Formula & Space group & Theory & Result \\
\hline
YBiSe (yttrium bismuth selenide) & P4/nmm & r2SCAN+rVV10 & Y–Se nearest-neighbor distance 2.87 Å; nearest-neighbour spacing d(Bi–Bi) 3.00 Å \\
MgCo2P2 (magnesium cobalt phosphide) & I4/mmm & r2SCAN & Co–P nearest-neighbor distance 2.20 Å; Mg–P nearest-neighbor distance 2.89 Å \\
Cr3H9S2O15 & P1 & r2SCAN+U+rVV10 & H–O nearest-neighbor distance 0.97 Å; S–O nearest-neighbor distance 1.46 Å; Cr–O nearest-neighbor distance 1.94 Å \\
La2Ir5Ge3 (lanthanum iridium germanide) & Ibam & r2SCAN & Ir–Ge nearest-neighbor distance 2.44 Å; La–Ir nearest-neighbor distance 3.17 Å \\
SrPdAl6 intermetallic & P4/mmm & r2SCAN & Pd–Al nearest-neighbor distance 2.58 Å; nearest-neighbour spacing d(Al–Al) 2.59 Å; Sr–Al nearest-neighbor distance 3.33 Å \\
Ta3NbV4O20 & Pm & r2SCAN & V–O nearest-neighbor distance 1.68 Å; Nb–O nearest-neighbor distance 1.89 Å; Ta–O nearest-neighbor distance 1.90 Å \\
Rb3DyTa2O8 & P-3m1 & r2SCAN & Ta–O nearest-neighbor distance 1.80 Å; Dy–O nearest-neighbor distance 2.27 Å; Rb–O nearest-neighbor distance 2.64 Å \\
CaAl2Si2 & P63/mmc & r2SCAN & Al–Si nearest-neighbor distance 2.50 Å; Ca–Si nearest-neighbor distance 3.06 Å \\
BaCe2Se3 (barium cerium selenide) & P-3m1 & r2SCAN+rVV10 & Ce–Se nearest-neighbor distance 3.02 Å; Ba–Se nearest-neighbor distance 3.24 Å \\
Pu2TcH6 (plutonium technetium hydride) & Fm-3m & r2SCAN & Tc–H nearest-neighbor distance 1.79 Å; Pu–H nearest-neighbor distance 2.58 Å \\
Sr6Mn3RuO14 (strontium manganese ruthenium oxide) & Amm2 & r2SCAN+U & Mn–O nearest-neighbor distance 1.88 Å; Ru–O nearest-neighbor distance 1.93 Å; Sr–O nearest-neighbor distance 2.45 Å \\
Cs2ScPu3O12 & C2/m & r2SCAN+U & Pu–O nearest-neighbor distance 1.88 Å; Sc–O nearest-neighbor distance 2.07 Å; Cs–O nearest-neighbor distance 3.33 Å \\
Ag2InSbS4 & Pmn21 & r2SCAN+rVV10 & In–S nearest-neighbor distance 2.44 Å; Sb–S nearest-neighbor distance 2.49 Å; Ag–S nearest-neighbor distance 2.55 Å \\
ScZnIn2 intermetallic & Ama2 & r2SCAN & Zn–In nearest-neighbor distance 2.92 Å; Sc–In nearest-neighbor distance 2.96 Å \\
Ba2Ag3GaAl4 & P-4m2 & r2SCAN & Ag–Al nearest-neighbor distance 2.69 Å; Ga–Al nearest-neighbor distance 2.69 Å; Ba–Al nearest-neighbor distance 3.51 Å \\
Pd2PtZn3 intermetallic & P4/mmm & r2SCAN & Pd–Zn nearest-neighbor distance 2.63 Å; Pt–Zn nearest-neighbor distance 2.66 Å \\